Formula; Symmetry; Method; Result
calcium cadmium silicide CaCdSi; P6₃/mmc, No. 194; optB86b-vdW; formation energy -0.37 eV/atom
CsTiO₆Cl; P312, No. 149; HSE06; theoretical smallest direct gap 3.032 eV